KRb2BP2 (I4/mmm) was studied in DFT-PBEsol (remark: doubtful: the cell is unstable against strain in DFT), where its elastic modulus C$_{11}$ equals 21.39 GPa, its elastic modulus C$_{12}$ equals 6.47 GPa, its elastic modulus C$_{13}$ equals 15.11 GPa, its elastic modulus C$_{33}$ equals 56.48 GPa and its elastic modulus C$_{44}$ equals -163.6 GPa.